Simulation summary

Task: estimate the r²SCAN ΔSCF on r²SCAN+rVV10 geometries result for a surface In atom (bonded to 3 P, and to S of the adsorbate; 0.2 Å below the adsorbate-free surface's top heavy atom) beside the adsorbed product of the step H2S → SH* + H* (H2S dissociates at a bond to H) on bare InP(110) (coverage 0.68 per nm²) (remark: its lab check passed, but had no case like this; the product may have lower forms).
Answer: core-level In 3d5/2 binding-energy shift (relative to the substrate's own line) -0.15 eV, initial-state part of the In 3d5/2 shift (relative to the substrate's own line) -0.41 eV and final-state (screening) part of the In 3d5/2 shift (relative to the substrate's own line) 0.26 eV

Task: estimate the HSE06 ΔSCF on r²SCAN+rVV10 geometries result for a surface In atom (bonded to 5 O, and to Cl of the adsorbate; 1.0 Å below the adsorbate-free surface's top heavy atom; one of 2 alike) beside reacted TaCl5 (split into Cl4Ta (on In and O) and Cl (on In)) on In2O3(111) (bixbyite, clean surface) (coverage 0.56 per nm²) (remark: its lab check passed, but had no case like this; other products may be lower).
Answer: core-level In 3d5/2 binding-energy shift (relative to the substrate's own line) 0.09 eV